Computed values

a polar Pca2_1 Hf0.5Zr0.5O2(001) slab between two CoSi2(110) electrodes held at the same potential (8 cation planes thick, ordered alloy, fluorite-type CoSi2 strained to fit the film, abrupt single-domain model, polarization counted from cubic fluorite, at the interface that the polarization points toward) was studied in r²SCAN+rVV10 (remark: not checked against measurements; the film reconstructed here), where its areal density of contacts between hafnium in the film and silicon in the electrode equals 8.8 per nm², its minimum d(Hf–Si) across the interface (film Hf, electrode Si) equals 2.81 Å, its average length of interfacial contacts between Hf atoms of the film and Si atoms of the electrode equals 3.07 Å, its areal density of contacts between hafnium in the film and cobalt in the electrode equals 3.8 per nm², its minimum d(Hf–Co) across the interface (film Hf, electrode Co) equals 3.16 Å and its average length of interfacial contacts between Hf atoms of the film and Co atoms of the electrode equals 3.42 Å.